{"compound": "Ga1 In1 O4 Zn1", "space_group": "#10", "system": "Sn–vacancy defect pair (Sn_Ga–V_O), with its cations ordered, on the O site with 1 Ga + 3 In neighbours at a mean 2.15 Å, net spin 0 μB at charge +3 and 1 μB at charge +2, in a metastable form at charge +2", "method": "HSE06 + one-dimensional multiphonon theory", "remark": "one charge is never the lowest (negative U); the pair isn't bound at some charges; one vibration describes it poorly; from an extrapolated curve; near or past the s-wave limit, so it only shows fast capture; such values missed their lab check badly, and real capture can be far faster", "electron capture cross-section σ_n at room temperature via direct multiphonon emission, defect charge q = +3 before capture [cm²]": 1.7e-11, "electron capture cross-section σ_n at 150 K via direct multiphonon emission, defect charge q = +3 before capture [cm²]": 3.2e-11, "electron capture cross-section σ_n at 450 K via direct multiphonon emission, defect charge q = +3 before capture [cm²]": 1.1e-11, "electron capture coefficient C_n at room temperature by direct multiphonon capture, initial charge state +3 [cm³/s]": 0.00040, "E_σ for electron capture near 300 K, initial charge state q = +3 [eV]": -0.02}
{"compound": "monoclinic (P21/c) ZrO2 with Mg on 3.12% of the cation sites and compensating vacancies on 1.56% of the O sites", "system": "clamped to the polar phase's (111) plane at +1% biaxial strain, in its own lowest orientation, one quasi-random Zr31MgO63 cell", "method": "r²SCAN+rVV10", "remark": "the monoclinic phase is strongly distorted", "mean net Bader charge of Mg [e]": 1.76, "mean net Bader charge of Zr [e]": 2.67, "mean net Bader charge of O [e]": -1.34}